{"formula": "perovskite cell of 8 BaTiO3 units with co-substitution of 4 Ba by Ca and 4 Ti by Zr", "case": "one quasi-random cell, stress-free", "xc": "DFT-PBEsol", "remark": "not checked against measurements; the perovskite cell's tilts and polarity may come from its cation order", "relative energy ΔE referenced to 0.5 perovskite BaTiO3 and 0.5 perovskite CaZrO3 [meV per formula unit]": 176.2}